Simulation summary

When the gas-phase dissociation MoCpH(CO)3⁻ (rearranged) → MoH(CO)3⁻ + Cp is calculated with ωB97M-V//ωB97X-D3(BJ) (remark: not checked against measurements; far from the other functionals), the D(0 K) is 2.40 eV. We ran HSE06 on r2SCAN geometries on an O atom (bonded to 1 In and 2 Zn; 3.58 Å from the defect) at an O vacancy (charge 0; the missing O was bonded to 2 Ga and 2 Zn; nearest metals Ga at 1.4 Å, Zn at 1.6 Å, Zn at 2.3 Å, Ga at 2.4 Å and Zn at 3.5 Å) in amorphous InGaZnO<sub>4</sub> (remark: such values missed their lab check; a learned potential made the glass) and found that its ¹⁷O C_Q is 4.90 MHz. When the reaction BH3(g) → BH2* + H* (dissociative adsorption) at two neighbouring rebonded atoms at a step's foot (bare Si and bare Si) on clean stepped Si(001)-2×1 with rebonded SB steps (4.73 nm² surface cell) is calculated with HSE06-D3(BJ)//r2SCAN+rVV10 (remark: not checked against measurements; other bonds change too; the steps were kept buckled, though a level form with spins is lower in some methods), the precursor-state adsorption energy before reaction (negative = bound) is -1.57 eV. We ran B2GP-PLYP-D3(BJ)//ωB97X-D3(BJ) on the gas-phase ion-pair formation e⁻ + AlEtCl2 → AlCl2⁻ + C2H5⁺ + e⁻ (remark: not checked against measurements) and found that its thermochemical threshold at 0 K is 9.12 eV. When Pca2₁ HfO<sub>2</sub> with 3.12% Ba on cation sites, compensated by vacancies on 1.56% of O sites (0% biaxially strained (111) film, disorder represented by a single Hf<sub>31</sub>BaO<sub>63</sub> SQS, concerted polarization flip along the tetragonal pathway) is calculated with HSE06 on r2SCAN+rVV10 geometries (remark: the tetragonal structure is distorted), the theoretical bandgap energy (at the transition state) is 5.8 eV. When wurtzite Al0.67Sc0.33N with Mg on 18.8% of the cation sites and compensating vacancies on 6.25% of the N sites (stress-free, one quasi-random Al23Sc16Mg9N45 cell) is calculated with HSE06 on r2SCAN+rVV10 geometries (remark: this method missed its lab check), the theoretical bandgap energy (counting any defect levels) is 2.2 eV. When a Ga atom (bonded to 4 O; 3.88 Å from the defect) at an O vacancy (charge +2; the missing O was bonded to 1 In, 1 Ga and 2 Zn; nearest metals Zn at 1.7 Å, In at 2.3 Å, Ga at 2.5 Å, Zn at 3.1 Å and Zn at 3.3 Å) in amorphous 1:1:2 indium-gallium-zinc oxide is calculated with DFT-r2SCAN (remark: such values missed their lab check; a learned potential made the glass; includes a lasting rearrangement of the glass), the gallium-71 quadrupolar coupling C_Q is -11.5 MHz and the asymmetry parameter of the nuclear quadrupole interaction is 0.66. When the exchange reaction Ir(acac)(CO)<sub>2</sub> (g) + BCl<sub>3</sub> (g) → IrCl(CO)<sub>2</sub> (g) + BCl<sub>2</sub>OC(CH<sub>3</sub>)(CHC(CH<sub>3</sub>)(O)) (g) (acac: acetylacetonate) is calculated with PW6B95-D3(BJ)//ωB97X-D3(BJ) (remark: not checked against measurements), the relative enthalpy ΔH of the singlet TS in step 1 of 2 at 298 K (separated reactants as zero) is 1.1 kJ mol⁻¹. We ran r2SCAN+rVV10 on the reaction [C2H3O2]* + Ru(EtCp)(dmpd) → dmpd* + [C2H3O2]Ru(EtCp) (Ru(EtCp)(dmpd) = (2,4-dimethylpentadienyl)(ethylcyclopentadienyl)ruthenium) at a full inhibitor layer of acetic acid (bound by AcOH + OH* → C2H3O2* + H2O; 0.7 per nm²) on methylated amorphous SiO2 (a model of SiOCH), with 2.8 Si-CH3 and 1.4 OH per nm² (1.45 nm² cell) (remark: not checked against measurements; one patch of a glass that a learned potential made; the slab may have a lower form) and found that its energy change of reaction from isolated reactants to adsorbed products is 0.56 eV and its energy of the separated products relative to the separated reactants is 2.09 eV. We ran HSE06 on r2SCAN+rVV10 geometries on TiO<sub>2</sub> (α-PbO<sub>2</sub> prototype, 8 f.u.) with 1 Be-for-Ti and 2 Ta-for-Ti substitutions (lowest-energy configuration found, zero stress) (remark: the same calculation in r2SCAN+rVV10 missed its lab check; the rutile cell is partly reconstructed; the α-PbO2-type cell is partly reconstructed; these methods wrongly put other TiO2 phases below rutile; the α-PbO2-type cell's phonons weren't tested) and found that its ΔE vs. rutile is 25.9 meV per formula unit. We ran RPBE on an O dangling bond (backed by two Hf) near the interface of amorphous HfO<sub>2</sub> on monolayer WSe<sub>2</sub> (1.5 Å into the amorphous HfO2 from interface 1, total charge 0, reaction: O-H + H′2 → O-H′ + HH′) (remark: one path at one site in one model; not checked against measurements) and found that its E<sub>a</sub>,fwd is 3.51 eV, its reverse reaction barrier is 3.46 eV and its ΔE<sub>rxn</sub> is 0.05 eV. We ran rev-vdW-DF2 on MoO2I adsorbed on Si-terminated Mo5Si3(110) and found that its ΔZPE of adsorption is 0.03 eV, its Bader net charge Q<sub>ads</sub> is -1.92 e, its adsorbate-induced work function change, one adsorbate per 1.01 nm² is -0.06 eV and its highest harmonic vibrational frequency of the adsorbate is 651 1/cm.